CaLaBiHfO6 in R3 / r2SCAN / total magnetic moment per atom 0.00 μB/atom
Zn2SnSiN4 in Pna21, Al on the Si site (AlSi) / the study of a defect (r²SCAN+rVV10, against HSE06's band edges, with one trapped carrier's self-interaction removed) / E_form (mid-gap Fermi level, growth conditions favoring the defect) 0.88 eV
Ni5Rh2Ga in P4/mmm / r2SCAN / bulk elastic modulus 211 GPa
MgBeC in P4/nmm / HSE06 / calculated minimum direct energy gap 2.61 eV
SrLu5Al5SiO18 in P21 / r2SCAN / atomic volume 9.9 Å3/atom
PtSiSb in Pbca / r2SCAN / total magnetic moment per atom 0.00 μB/atom
Sm2MgGe2 in P4/mbm, elements: metals / r2SCAN / lowest antisite pair formation energy 2.24 eV
tin(II) iodide in P-3m1 / DD-r²SCANH with spin-orbit coupling / DD-r2SCANH minimum direct gap minus fundamental gap 0.00 eV